Simulation summary

1. RuO$_3$* → RuO$_2$* + O* on Ru(0001) already carrying 15.7 × 10¹⁴ Si adatoms/cm², surface cell area 1.02 nm²: rev-vdW-DF2 (remark: this method missed its lab check on clean surfaces' barriers; the surface itself rearranges; an adsorbed state may be short-lived; the barrier may be far too high, as the path may not begin at the reactant's lowest pose; the layer is metastable; only an estimate, as no saddle converged) energy barrier for the surface reaction from the adsorbed initial state 0.37 eV